Q: What does PBE0-D3(BJ)//ωB97X-D3(BJ) give for the gas-phase ion-pair formation e⁻ + Mo(CO)4(py) → Mo(CO)3(py)⁻ + CO⁺ + e⁻ (py: pyridine) (remark: not checked against measurements)?
A: The thermodynamic threshold energy at 0 K is 14.14 eV.